DFT results

RuNiCo₄ (C2/m), fixed RuIrCo₄ cell by BEEF-vdW -> density of states within about 0.2 eV of the Fermi level 1.422 states/eV per atom, spin polarisation near the Fermi level -59.86 %, largest spin moment on one atom 1.934 μB
ordered ReSe₀.₇₅Te₁.₂₅ (Cm) by DFT-LDA -> density of states within about 0.4 eV of the Fermi level 0.352 states/eV per atom